Simulation summary

According to transition-state theory on optB88-vdW//r²SCAN+rVV10, the reaction Ru(tmm)(CO)3 → Ru(tmm)(CO)2* + CO* (Ru(tmm)(CO)3 = tricarbonyl(trimethylenemethane)ruthenium) on bare Cu(100) slab (1.01 nm² cell, gas at 10 Pa) (remark: r2SCAN+rVV10 missed its lab check on sticking probabilities; a higher saddle may lie on the way; the adsorbed molecule has a nearly broken bond) has a kB T² d ln k/dT for the reaction from the adsorbed state at 250 °C of 0.91 eV, a log10 of the rate constant from the adsorbed state in s⁻¹ at 250 °C of 3.9 and a log10 of the forward turnover frequency in s⁻¹ at 250 °C, neglecting the reverse reaction of 3.5.
At the RPBE//r²SCAN+rVV10 level, the reaction RuCpEt(CO)2 → Ru(C5H5)Et(CO)* + CO* (RuCpEt(CO)2 = dicarbonyl(cyclopentadienyl)(ethyl)ruthenium) on disordered RuO2 layer on Ru(0001), with 3.8 OH per nm² (a model of ruthenium's native oxide) (1.57 nm² cell) (remark: r2SCAN+rVV10 missed its lab check on barriers; its electronic state is in doubt; one patch of a glass that a learned potential made) shows an energy barrier with respect to the adsorbed state of 2.22 eV and a transition-state energy relative to the separated reactants of 2.71 eV.